First-principles data

Ga3AlSb4 (P-4m2) | LDA | computed smallest valence-to-conduction band gap at the same k-point: 0.399 eV
Heusler YAu2In (Fm-3m) | PBEsol | bulk modulus B: 106 GPa
CuAu-ordered Ga0.5Al0.5N | HSE06 | computed smallest valence-to-conduction band gap at the same k-point: 4.178 eV
Nb2MoB6 (R-3m) | r2SCAN | E_f: -0.6 eV per atom